r2SCAN meta-GGA predicts that ScNiPt2 (space group P4/mmm) has a computed band gap of 0.00 eV.

HSE06 hybrid DFT predicts that triclinic Pt3Ba4O9 (space group P1, #1) has a computed band gap of 3.38 eV.

r2SCAN meta-GGA predicts that YIrSi (space group P4/nmm) has a computed band gap of 0.00 eV. Experiment gives YIrSi (Pnma) a band gap of 0 eV (a metal, no gap).

GW (G0W0 from r²SCAN) predicts that Si2Te3S (space group Cm) has a computed band gap of 1.93 eV.

HSE06 hybrid DFT gives InAlTe3 (space group P21/c) a computed band gap of 1.31 eV.

HSE06 hybrid DFT predicts that tetragonal CsClF4 (space group I4/mcm, #140) has a computed band gap of 5.58 eV.

HSE06 hybrid DFT gives wurtzite cadmium selenide a computed band gap of 1.58 eV. When it is measured, the band gap is 1.74 eV (α, 298 K).

HSE06 hybrid DFT gives tetragonal CoNa2KO4 (space group I-42m, #121) a computed band gap of 2.33 eV.

HSE06 hybrid DFT gives orthorhombic AsPO5 (space group P212121, #19) a computed band gap of 4.53 eV.

HSE06 hybrid DFT gives rhombohedral AlGeS (space group R-3m, #166) a computed band gap of 0.89 eV.

r2SCAN meta-GGA gives monoclinic NbGaCa2O6 (space group P21/c, #14) a computed band gap of 4.26 eV.

HSE06 hybrid DFT predicts that monoclinic Sn6P2Se3S (space group C2/m, #12) has a computed band gap of 0.00 eV.

HSE06 hybrid DFT gives monoclinic C10H19N2O4P (space group P21, #4) a computed band gap of 6.39 eV.

r²SCAN+rVV10 predicts that Nb4S9Br8 (space group I4mm) has a computed band gap of 1.16 eV.

HSE06 hybrid DFT gives monoclinic Pu2InNaCl8 (space group P2/m, #10) a computed band gap of 2.61 eV.

HSE06 hybrid DFT gives trigonal Ga3Sr3Ge2SbO14 (space group P321, #150) a computed band gap of 5.05 eV.

r2SCAN meta-GGA gives Na5AuO2(CO3) (space group Pmm2) a computed band gap of 2.14 eV.

HSE06 hybrid DFT gives orthorhombic AuK4Br3 (space group Cmmm, #65) a computed band gap of 3.77 eV.

HSE06 hybrid DFT gives monoclinic C12H8Ag2FeN8 (space group C2/c, #15) a computed band gap of 3.10 eV.

HSE06 hybrid DFT gives monoclinic C9H14N4O3 (space group Pc, #7) a computed band gap of 4.62 eV.

HSE06 hybrid DFT predicts that monoclinic Ag4SBr2 (space group P21/m, #11) has a computed band gap of 1.59 eV.

r2SCAN meta-GGA predicts that tetragonal ZnMn2V (space group P4/mmm, #123) has a computed band gap of 0.00 eV.

r²SCAN+rVV10 predicts that orthorhombic BiCa2Sb2 (space group Immm, #71) has a computed band gap of 0.00 eV.

r²SCAN+rVV10 predicts that HgPSeS2 (space group P-1) has a computed band gap of 1.76 eV.

r2SCAN meta-GGA predicts that monoclinic Al2Au6Mn (space group C2/m, #12) has a computed band gap of 0.00 eV.

HSE06 hybrid DFT predicts that tetragonal MgLiRbS2 (space group I-4m2, #119) has a computed band gap of 4.23 eV.

HSE06 hybrid DFT predicts that rhombohedral NiCu2AgCl6 (space group R-3, #148) has a computed band gap of 0.00 eV.

HSE06 hybrid DFT gives tetragonal NbRhCoO6 (space group P42nm, #102) a computed band gap of 1.00 eV.

HSE06 hybrid DFT gives Cs2KAl3F12 (space group R-3m) a computed band gap of 9.41 eV.

HSE06 hybrid DFT gives Eu2GeS4 (space group P21) a computed band gap of 2.03 eV.

HSE06 hybrid DFT predicts that orthorhombic SnZn2 (space group Imm2, #44) has a computed band gap of 0.00 eV.

HSE06 hybrid DFT predicts that rhombohedral SmH2I (space group R-3m, #166) (remark: 4f levels left out) has a computed band gap of 2.32 eV.